Simulation summary

CaMnRuGe2 (I-4m2, no. 119) by HSE06 => mean density of states in a window of roughly ±0.2 eV centred on EF 0.269 states/eV per atom, spin polarization around the Fermi energy -10.60 %, maximum atom-resolved spin moment 3.798 Bohr magnetons
Ca2Cu4ZnSi3 (P-4m2, no. 115), neutral Cu on the Si site (4-fold site), simulation box of 30 atoms by N12 => mean density of states in a window of roughly ±0.4 eV centred on EF 0.420 states/eV per atom
La4AgIn (110) (P4/mmm, no. 123), thickness t = 8.3 Å by HSE06 => calculated energy band gap 0.00 eV
Ag3In (Fmmm) by TM (remark: doubtful) => mean density of states in a window of roughly ±0.4 eV centred on EF 0.329 states/eV per atom